First-principles data

HSE06 on r2SCAN geometries run on amorphous indium-zinc oxide (2:1 In:Zn), In atom (bonded to 5 O at 2.06 to 2.14 Å), melt-quench model no. 3, without defects (remark: such values missed their lab check, which had only other elements; a learned potential made the glass) finished: quadrupole coupling C_Q of ¹¹⁵In = 180 MHz
DFT (r2SCAN) run on amorphous oxide with a metal composition of In:Ga:Zn = 3:1:1, In atom (bonded to 5 O at 2.06 to 2.24 Å), melt-quench model no. 5, without defects (remark: such values missed their lab check, which had only other elements; a learned potential made the glass) finished: quadrupole coupling C_Q of ¹¹⁵In = -173 MHz, field-gradient asymmetry η = 0.08
HSE06 on r2SCAN geometries run on amorphous indium-zinc oxide (5:1 In:Zn), In atom (bonded to 6 O; to 5 O without the defect; 3.52 Å from the defect) at interstitial H (charge -1; as a hydroxyl; nearest metals Zn at 2.3 Å, Zn at 2.6 Å, In at 2.7 Å, In at 2.7 Å and In at 3.0 Å) (remark: such values missed their lab check, which had only other elements; a learned potential made the glass; it may ionize in a larger cell; metals trap two of the electrons, and in HSE06 such forms are almost never as stable as charge +1; includes a lasting rearrangement of the glass) finished: quadrupole coupling C_Q of ¹¹⁵In = -237 MHz
LAK on r2SCAN geometries run on amorphous oxide with a metal composition of In:Ga:Zn = 2:1:3, In atom (bonded to 5 O and 1 H; to 6 O without the defect; 2.03 Å from the defect) at an O vacancy holding one H (charge +1; as H on metal; the missing O was bonded to 2 In and 1 Ga; nearest metals In at 2.1 Å, In at 2.3 Å, Ga at 2.7 Å, Zn at 3.0 Å and Ga at 3.2 Å) (remark: such values missed their lab check, which had only other elements; a learned potential made the glass; includes a lasting rearrangement of the glass; the sign means little, as η is near 1) finished: quadrupole coupling C_Q of ¹¹⁵In = -197 MHz
LAK on r2SCAN geometries run on In2O3 in the amorphous state, In atom (with a share of the trapped electrons; neighbours O at 2.15, 2.24, 2.24 and 2.34 Å; nearest metal In at 3.10 Å; 3.28 Å from the defect) at interstitial H (charge -1; as a hydroxyl; nearest metals In at 2.5 Å, In at 2.6 Å, In at 2.6 Å, In at 2.7 Å and In at 3.0 Å) (remark: such values missed their lab check, which had only other elements; a learned potential made the glass; it may ionize in a larger cell; metals trap two of the electrons, and in HSE06 such forms are almost never as stable as charge +1; includes a lasting rearrangement of the glass) finished: quadrupole coupling C_Q of ¹¹⁵In = -230 MHz, field-gradient asymmetry η = 0.32
DFT (r2SCAN) run on amorphous indium-gallium oxide (1:2 In:Ga), In atom (bonded to 6 O; to 5 O without the defect; 3.19 Å from the defect) at an O vacancy holding one H (charge +1; as H on metal; the missing O was bonded to 3 Ga; nearest metals Ga at 1.7 Å, Ga at 1.9 Å, Ga at 2.2 Å, In at 3.2 Å and Ga at 3.7 Å) (remark: such values missed their lab check, which had only other elements; a learned potential made the glass; includes a lasting rearrangement of the glass; the sign means little, as η is near 1) finished: quadrupole coupling C_Q of ¹¹⁵In = 292 MHz, field-gradient asymmetry η = 0.96
LAK on r2SCAN geometries run on amorphous indium-gallium oxide (2:1 In:Ga), In atom (bonded to 5 O; 3.79 Å from the defect) at an O vacancy holding two H (charge +2; as one H on metal and a hydroxyl; the missing O was bonded to 2 In and 1 Ga; nearest metals Ga at 1.9 Å, In at 2.2 Å, In at 2.2 Å, In at 3.4 Å and In at 3.7 Å) (remark: such values missed their lab check, which had only other elements; a learned potential made the glass; the sign means little, as η is near 1) finished: quadrupole coupling C_Q of ¹¹⁵In = 348 MHz
DFT (r2SCAN) run on amorphous In-Ga-Zn oxide (In:Ga:Zn = 4:1:1), In atom (bonded to 6 O at 2.08 to 2.35 Å), defect-free, quenched sample 5 (remark: such values missed their lab check, which had only other elements; a learned potential made the glass) finished: quadrupole coupling C_Q of ¹¹⁵In = 134 MHz, field-gradient asymmetry η = 0.04
LAK on r2SCAN geometries run on amorphous indium-gallium oxide (1:1 In:Ga), In atom (bonded to 6 O; 2.65 Å from the defect) at an O vacancy holding one H (charge -1; as H on metal; the missing O was bonded to 3 In and 1 Ga; nearest metals Ga at 1.9 Å, In at 2.4 Å, In at 2.6 Å, In at 2.7 Å and In at 3.1 Å) (remark: such values missed their lab check, which had only other elements; a learned potential made the glass; it may ionize in a larger cell; metals trap two of the electrons, and in HSE06 such forms are almost never as stable as charge +1; includes a lasting rearrangement of the glass) finished: quadrupole coupling C_Q of ¹¹⁵In = -185 MHz
HSE06 on r2SCAN geometries run on amorphous oxide with a metal composition of In:Ga:Zn = 3:2:1, In atom (bonded to 5 O at 2.06 to 2.15 Å), melt-quench model no. 6, without defects (remark: such values missed their lab check, which had only other elements; a learned potential made the glass) finished: quadrupole coupling C_Q of ¹¹⁵In = 204 MHz
DFT (r2SCAN) run on amorphous indium-gallium oxide (3:1 In:Ga), In atom (bonded to 5 O and 1 H; to 6 O without the defect; 2.12 Å from the defect) at an O vacancy holding one H (charge +1; as H on metal; the missing O was bonded to 4 In; nearest metals In at 2.2 Å, In at 2.3 Å, In at 2.3 Å, In at 2.4 Å and In at 3.6 Å) (remark: such values missed their lab check, which had only other elements; a learned potential made the glass; the sign means little, as η is near 1) finished: quadrupole coupling C_Q of ¹¹⁵In = -245 MHz, field-gradient asymmetry η = 0.91
DFT (r2SCAN) run on amorphous oxide with a metal composition of In:Ga:Zn = 2:3:1, In atom (bonded to 4 O; to 5 O without the defect; 2.30 Å from the defect) at an O vacancy (charge +2; the missing O was bonded to 1 In, 1 Ga and 1 Zn; nearest metals Zn at 1.7 Å, Ga at 1.9 Å, In at 2.3 Å, Ga at 3.5 Å and Ga at 3.8 Å) (remark: such values missed their lab check, which had only other elements; a learned potential made the glass) finished: quadrupole coupling C_Q of ¹¹⁵In = 468 MHz, field-gradient asymmetry η = 0.20
DFT (r2SCAN) run on amorphous oxide with a metal composition of In:Ga:Zn = 1:1:4, In atom (bonded to 5 O; 3.97 Å from the defect) at an O vacancy holding one H (charge -1; as H on metal; the missing O was bonded to 1 In, 1 Ga and 2 Zn; nearest metals Ga at 1.9 Å, Zn at 2.1 Å, In at 2.4 Å, Zn at 2.6 Å and In at 3.3 Å) (remark: such values missed their lab check, which had only other elements; a learned potential made the glass; it may ionize in a larger cell; metals trap two of the electrons, and in HSE06 such forms are almost never as stable as charge +1) finished: quadrupole coupling C_Q of ¹¹⁵In = 70 MHz, field-gradient asymmetry η = 0.88
LAK on r2SCAN geometries run on amorphous In-Ga-Zn oxide (In:Ga:Zn = 5:1:6), In atom (bonded to 5 O; 3.48 Å from the defect) at interstitial H (charge -1; as H on metal; nearest metals Zn at 1.7 Å, In at 1.9 Å, Zn at 2.2 Å, Zn at 3.3 Å and In at 3.5 Å) (remark: such values missed their lab check, which had only other elements; a learned potential made the glass; usually not the lowest form at this charge) finished: quadrupole coupling C_Q of ¹¹⁵In = 211 MHz